Cu2Ga (P-3m1) by DFT-r2SCAN => V/N 12.5 A^3/atom
Tl2SBr2Cl4 (I4/mmm) by DFT-PBEsol => V/N 26.0 A^3/atom
BaRuRhP₂ (I4̄m2, #119) by rVV10 => V/N 20.5 A^3/atom
HfTi₃C₂N₂ (P4/mmm, #123) by SevenNet-0 (machine-learned potential) => V/N 10.6 A^3/atom